Calculated properties

According to rev-vdW-DF2, AlH(CH$_{3}$) adsorbed on Al-terminated RuAl(100) with 3.1 Cp groups per nm² adsorbed beforehand (1.61 nm² surface supercell) has an Al–H bond length in the adsorbate of 1.74 Å.